DFT results

formula, space group, case, functional, remark, result
C5Si4Ta, "Imm2, no. 44", "P on the Si site (site 2 of 2), 12.5% P", r2SCAN+SOC, -, density of states within about 0.4 eV of the Fermi energy 0.208 states/eV per atom
O8WZr3, "P1, no. 1", -, PBEsol, -, mass density 7.171 g/cm³; mean nearest-neighbour distance 2.053 Å; unit cell dimension a 5.071 Å; unit cell dimension b 5.147 Å; c lattice constant 5.290 Å; average distance from Zr to its 7 nearest neighbors 2.152 Å
GaO6Sc3, "R-3, no. 148", "Zr on the Sc site (site 1 of 2), 1 in 12", r2SCAN+rVV10, doubtful, cell spin magnetic moment 0.012 μ_B; maximum local spin moment 0.002 μ_B
AgAl2Cu, "Pmmm, no. 47", -, LDA, doubtful: it includes the strain energy of another functional's geometry, ΔHf -0.09 eV per atom
Mg5O7Zn2, "C2/m, no. 12", "neutral O vacancy defect (next to 4 Mg and 2 Zn), 42-atom cell, from the pure elements", PBE+D4, doubtful: it includes the strain energy of another functional's geometry, ΔEf 5.55 eV
ordered MgS0.25Se0.75, "R3m, no. 160", "neutral Mg vacancy defect (site 2 of 4), 32-atom cell", revPBE, -, theoretical maximum gap around the Fermi energy 2.273 eV; theoretical energy of the lowest unoccupied state relative to the highest occupied state 0.315 eV
AlGaNP, "Pmm2, no. 25", "neutral P vacancy defect, under -0.5% of biaxial strain in the (001) plane ({001} on the underlying tetragonal axes), 32-atom cell", PBE, -, mean outward displacement of first-shell atoms from the defect site -0.227 Å; maximum atomic displacement in the host lattice 0.429 Å
Nb3Mo4, C2/m, -, PET-MAD-S 1.6 (machine-learned potential), without LO-TO splitting, ω_max(Γ) 211 1/cm
ordered In0.5Ga0.5P0.5As0.5, "Cm, no. 8", "(010) facet, 4.1 Å film", PET-MAD-S 1.6 (machine-learned potential), -, specific surface energy 0.54 J/m²
Al2GaIn3N6, "Cm, no. 8", -, PBEsol, -, average distance from Al to its 4 nearest neighbors 1.953 Å
BaCdH2Sn, "P3m1, no. 156", "neutral Sn vacancy defect, 40-atom cell, from the pure elements", PET-OMAD-S (machine-learned potential), -, ΔEf 2.17 eV
ordered Zr0.5Ti0.5Si, "Pmn2_1, no. 31", -, PBE, -, ΔHf -0.84 eV per atom
ordered Mg0.5Cd0.5Te, "I-42d, no. 122", "(110) facet, 9.1 Å film", r2SCAN, -, CBM depth below vacuum 3.35 eV
ordered Sc0.6Al0.2In0.2N, "Imm2, no. 44", -, PBE, doubtful: it includes the strain energy of another functional's geometry, ΔHf -1.29 eV per atom
AgCuS, "Cmcm, no. 63", "(010) facet, 3.4 Å film", PET-OMAD-S+D3(BJ) (machine-learned potential), -, specific surface energy 0.68 J/m²
As2In2Sr, "P6_3/mmc, no. 194", "(11-20) facet, 4.3 Å film", PBE, -, valence band maximum below the vacuum level 3.72 eV
CoNiSi4, "P4/mmm, no. 123", -, PBE, -, density of states within about 0.4 eV of the Fermi energy 0.192 states/eV per atom
1T-Se2Ti, "P-3m1, no. 164", "Ta on the Ti site, under -3.6% of biaxial strain in the (0001) plane, 1 in 9", GFN1-xTB (tight binding), doubtful: it relaxed to a cell whose proportions differ from the given one's by over 8%, density of states within about 0.4 eV of the Fermi energy 0.798 states/eV per atom
HgMn2S3, "Imm2, no. 44", "(100) facet, 6.1 Å film", PBE, -, density of states within about 0.2 eV of the Fermi energy 0.170 states/eV per atom; spin polarization near the Fermi level -31.70 %; maximum local spin moment 4.173 μ_B
SnGe, P63/mmc, "(10-10) surface, 17.8 Å film", r2SCAN, doubtful: it includes the strain energy of another functional's geometry, specific surface energy 0.44 J/m²
Ga2Al2AsP3, Fmm2, -, PBEsol, -, highest zone-center phonon frequency of the computed cell 431.8 1/cm; enthalpy of mixing ΔH_mix from the P-4m2 end members GaAlP2 and GaAlAs2 3.675 meV/atom
BCo2, "I4/mcm, no. 140", "Cl on the B site, 1 in 8", PBE, -, unit cell dimension a 5.027 Å; c lattice constant 4.347 Å; avg. dopant–NN distance (10 neighbors) 2.304 Å; change in average atomic volume 4.677 %
TaWC, P3m1, "(11-20) surface, 7.7 Å film", r2SCAN+rVV10, -, density of states within about 0.2 eV of the Fermi energy 0.638 states/eV per atom
Cu3In2O6Sc, "C2/m, no. 12", -, PBEsol, -, CBM effective mass 0.63 m_0